Q: What does r²SCAN give for the magnesium zirconium selenide MgZr<sub>2</sub>Se<sub>4</sub> (P2/m)?
A: The elastic modulus c<sub>44</sub> is 35.6 GPa, the elastic modulus c<sub>55</sub> is 39.4 GPa, the elastic modulus c<sub>66</sub> is 44.3 GPa, the elastic modulus c<sub>15</sub> is -4.4 GPa, the elastic modulus c<sub>25</sub> is 5.6 GPa and the elastic modulus c<sub>35</sub> is 3.1 GPa.

Q: What does r2SCAN+rVV10 give for the rubidium yttrium indium iodide Rb<sub>2</sub>YInI<sub>6</sub> (R3)?
A: The n(Rb 4p) per atom summed over filled states is 6.0, the DOS-weighted average of E − E<sub>VBM</sub> over occupied Rb 4p states is -10.75 eV, the n(Y 4d) per atom summed over filled states is 1.8, the n(In 5s) per atom summed over filled states is 1.9, the DOS-weighted average of E − E<sub>VBM</sub> over occupied In 5s states is -2.61 eV and the n(In 5p) per atom summed over filled states is 1.0.

Q: What does r²SCAN give for Mg5Rh6Zn (Immm)?
A: The elastic modulus c<sub>11</sub> is 236 GPa, the elastic modulus c<sub>12</sub> is 102 GPa, the elastic modulus c<sub>13</sub> is 69.5 GPa, the elastic modulus c<sub>22</sub> is 204 GPa, the elastic modulus c<sub>23</sub> is 103 GPa and the elastic modulus c<sub>33</sub> is 236 GPa.

Task: estimate the r2SCAN+U+rVV10 result for the cesium sodium copper chloride Cs<sub>2</sub>NaCu<sub>2</sub>Cl<sub>6</sub> (C2/m).
Answer: local magnetic moment on Cu 0.30 μB

Task: estimate the r²SCAN result for the barium phosphide BaP<sub>3</sub> (P2<sub>1</sub>/c).
Answer: r²SCAN bandgap excluding SOC 1.62 eV

Task: estimate the r2SCAN+rVV10 result for the yttrium zinc telluride Y<sub>2</sub>ZnTe (R-3m).
Answer: resistivity × MFP, worst axis 30.1 ×10⁻¹⁶ Ω m²

Task: estimate the r²SCAN result for the barium palladium gold antimonide Ba<sub>2</sub>Pd<sub>4</sub>AuSb<sub>3</sub> (P-4m2).
Answer: imaginary part of the interband dielectric function at 0.5 eV 45, imaginary part of the interband dielectric function at 0.75 eV 33, imaginary part of the interband dielectric function at 1 eV 22, imaginary part of the interband dielectric function at 1.25 eV 14, imaginary part of the interband dielectric function at 1.5 eV 12 and imaginary part of the interband dielectric function at 2 eV 10

Task: estimate the r2SCAN+rVV10 result for the cesium gold vanadium telluride Cs<sub>2</sub>Au<sub>2</sub>VTe<sub>4</sub> (C222).
Answer: DOS at E<sub>F</sub> with SOC 0.31 per eV per atom

Q: What does r2SCAN+rVV10 give for the sodium protactinium titanium telluride Na<sub>3</sub>PaTi<sub>2</sub>Te<sub>6</sub> (C2/m)?
A: The volume is 28.1 Å^3/atom.

Q: What does r²SCAN give for BaMgAuGa<sub>2</sub> intermetallic (Imm2)?
A: The n(Ga 4p) per atom summed over filled states is 2.8 and the occupied Ga 4p band center relative to the Fermi level is -2.39 eV.

Task: estimate the r²SCAN result for Y2ScIrGa3Ge2 (Amm2).
Answer: elastic modulus c<sub>11</sub> 212 GPa, elastic modulus c<sub>12</sub> 73.9 GPa, elastic modulus c<sub>13</sub> 63.2 GPa, elastic modulus c<sub>22</sub> 156 GPa, elastic modulus c<sub>23</sub> 62.4 GPa and elastic modulus c<sub>33</sub> 168 GPa

Q: What does r2SCAN+U give for the cesium gallium vanadium fluoride CsGaVF<sub>6</sub> (P312)?
A: The total magnetic moment per atom is 0.00 μB/atom.

Task: estimate the r2SCAN+rVV10 result for the calcium arsenide Ca<sub>3</sub>As<sub>4</sub> (Fdd2).
Answer: shear modulus 30.3 GPa, E-modulus 75.4 GPa, Poisson ratio (ν) 0.24, density ρ 4.08 g/cm³, B 48.8 GPa and A<sub>U</sub> 0.08

Q: What does r²SCAN give for CuMgP<sub>2</sub>O<sub>7</sub> (P-1)?
A: The elastic modulus c<sub>45</sub> is -12.8 GPa, the elastic modulus c<sub>46</sub> is 13.0 GPa and the elastic modulus c<sub>56</sub> is -7.4 GPa.

Q: What does r²SCAN give for the barium platinum germanide Ba<sub>2</sub>PtGe (Amm2)?
A: The n(Ge 4p) per atom summed over filled states is 3.8 and the occupied Ge 4p band center relative to the Fermi level is -2.01 eV.

Q: What does r²SCAN give for Ir-193 Moessbauer spectrometry of Sr<sub>2</sub>IrPd<sub>3</sub>Sn<sub>4</sub> intermetallic (P-4m2)?
A: The Ir Mössbauer isomer shift with respect to iridium metal is -0.27 mm/s.

Q: What does r²SCAN give for Ca<sub>4</sub>AuGa intermetallic (C2/c)?
A: The imaginary part of the interband dielectric function at 0.5 eV is 70, the imaginary part of the interband dielectric function at 0.75 eV is 45, the imaginary part of the interband dielectric function at 1 eV is 31, the imaginary part of the interband dielectric function at 1.25 eV is 21, the imaginary part of the interband dielectric function at 1.5 eV is 17 and the imaginary part of the interband dielectric function at 2 eV is 10.

Q: What does HSE give for Tl<sub>2</sub>USb<sub>2</sub>S<sub>6</sub> (P-1)?
A: The calculated smallest direct gap is 2.41 eV.

Task: estimate the r²SCAN result for PdInSn intermetallic (F-43m).
Answer: CIELAB lightness L* 84, CIELAB a* (+ red, − green) -2, CIELAB b* -10 and CIELAB chroma C* 10

Q: What does r²SCAN give for Mg12In3Al (P4/mmm)?
A: The d<sub>NN</sub>(Mg–Al) is 3.08 Å, the first-neighbor distance r(Mg–Mg) is 3.08 Å and the d<sub>NN</sub>(Mg–In) is 3.14 Å.

Task: estimate the r2SCAN+rVV10 result for Ac2SnAt2 (R-3m).
Answer: n(Ac 6d) per atom summed over filled states 1.9, DOS-weighted average of E − E<sub>VBM</sub> over occupied Ac 6d states -2.09 eV, n(Ac 5f) per atom summed over filled states 0.3, DOS-weighted average of E − E<sub>VBM</sub> over occupied Ac 5f states -1.90 eV, n(Sn 5s) per atom summed over filled states 1.3 and DOS-weighted average of E − E<sub>VBM</sub> over occupied Sn 5s states -6.17 eV

Q: What does r²SCAN give for RbSc(SeO<sub>4</sub>)<sub>2</sub> (P-3)?
A: The conduction-band density-of-states effective mass is 7.6 mₑ, the conduction-band effective DOS at room temperature is 5.2e+20 cm^-3, the gap to the next-higher conduction band is 0.56 eV, the hole effective mass m<sub>p</sub>* is 7.9 mₑ, the hole density-of-states effective mass is 15 mₑ and the N<sub>v</sub> at room temperature is 1.4e+21 cm^-3.

Task: estimate the r2SCAN+U result for the copper ruthenium fluoride CuRuF<sub>6</sub> (P-1).
Answer: volume 12.4 Å^3/atom

Q: What does r2SCAN+rVV10 give for nitrogen (N) (P4<sub>2</sub>/mnm)?
A: The conduction-band density-of-states effective mass is 1.4 mₑ, the conduction-band effective DOS at room temperature is 4.1e+19 cm^-3, the gap to the next-higher conduction band is 0.89 eV, the hole effective mass m<sub>p</sub>* is 6.8 mₑ, the hole density-of-states effective mass is 12 mₑ and the N<sub>v</sub> at room temperature is 1e+21 cm^-3.

Q: What does r²SCAN give for Mg<sub>6</sub>Zn<sub>2</sub>Ga intermetallic (Immm)?
A: The g(E<sub>F</sub>) is 0.33 per eV per atom.

Q: What does r²SCAN give for the calcium tin phosphide Ca<sub>5</sub>Sn<sub>2</sub>P<sub>6</sub> (Pbam)?
A: The ΔE<sub>f</sub> is -1.00 eV atom⁻¹.

Task: estimate the r²SCAN result for U<sub>4</sub>RhGa<sub>12</sub> intermetallic (Im-3m).
Answer: ΔE<sub>f</sub> -0.50 eV atom⁻¹

Task: estimate the r²SCAN result for CrNi<sub>8</sub>Ir<sub>2</sub> intermetallic (C2/m).
Answer: n(Cr 3d) per atom summed over filled states 5.0, occupied Cr 3d band center relative to the Fermi level -2.57 eV, n(Ni 3d) per atom summed over filled states 8.8, occupied Ni 3d band center relative to the Fermi level -2.16 eV, n(Ir 5d) per atom summed over filled states 8.0 and occupied Ir 5d band center relative to the Fermi level -3.80 eV

Q: What does r²SCAN give for the iridium niobium sulfide IrNb<sub>3</sub>S<sub>6</sub> (P6<sub>3</sub>22)?
A: The volume is 17.3 Å^3/atom.

Q: What does r²SCAN give for Ba(OH)<sub>2</sub>·H<sub>2</sub>O (Pmc2<sub>1</sub>)?
A: The r²SCAN bandgap excluding SOC is 4.99 eV.

Q: What does r²SCAN give for Rh<sub>4</sub>PdPt<sub>2</sub> intermetallic (R-3m)?
A: The resistivity × MFP, worst axis is 6.22 ×10⁻¹⁶ Ω m² and the transport spin polarization is -9 %.

Q: What does r²SCAN give for Cr<sub>2</sub>Ni<sub>9</sub>Rh intermetallic (P4/mmm)?
A: The ΔE<sub>f</sub> is 0.04 eV atom⁻¹.